Simulation summary

We ran r2SCAN+rVV10 on an N atom (in H3N2; bonded to 2 H and N; accepting an H bond from O, donating an H bond to O) of the adsorbed product of the step OH* + N2H4 → NHNH2* + H2O on hydroxyl-covered β-Ga2O3(010) slab with 5.8 terminal and 5.8 bridging OH per nm² of surface (coverage 0.73 per nm²) (remark: the product may have lower forms) and found that its shortest N–H bond length is 1.01 Å, its maximum bond distance r_max(N–H) is 1.02 Å, its N-N bond distance is 1.46 Å, its H···A hydrogen-bond length (accepted from O) is 2.33 Å, its donated H-bond length (H···O) is 2.21 Å and its height z (z = 0 at the top heavy atom of the adsorbate-free surface) is 0.9 Å.

When a surface N atom (bonded to 2 H, and to O of the adsorbate; donating an H bond to N; 0.6 Å above the adsorbate-free surface's top heavy atom) beside reacted O3 (split into H2NO (with NH2 from the slab, with no bond to the surface) and O2 (on Si)) on (10-10) face of beta-Si3N4 bearing 4.5 NH2 and 4.5 NH species per square nanometre (coverage 0.76 per nm²) is calculated with r2SCAN+rVV10 (remark: other products may be lower), the shortest N–H bond length is 1.02 Å, the maximum bond distance r_max(N–H) is 1.03 Å, the N(surface)-O(adsorbate) bond distance is 1.28 Å and the donated H-bond length (H···N) is 1.99 Å.

When an N atom (bonded to 2 H and C, and to Zr of the surface; donating an H bond to O) of intact adsorbed (3-aminopropyl)triethoxysilane on (-111)-oriented monoclinic ZrO2 after surface hydroxylation (4.5 × 10¹⁴ OH/cm² in bridging sites) (coverage 0.75 per nm²) is calculated with r2SCAN+rVV10 (remark: a bond of the surface opens), the shortest N–H bond length is 1.02 Å, the maximum bond distance r_max(N–H) is 1.03 Å, the d_N-C is 1.47 Å, the N–Zr(surf) bond length is 2.38 Å, the donated H-bond length (H···O) is 1.82 Å and the height z (z = 0 at the top heavy atom of the adsorbate-free surface) is 1.0 Å.